With r2SCAN meta-GGA, we obtain for AuInO<sub>2</sub> in R-3m an average screening-induced shift of the oxygen 1s level of 0.99 eV.